Calculated properties

Crystal; Symmetry; Functional; Volume [Å³/atom]
ReHf₂; I4/mmm; PBE; 19.4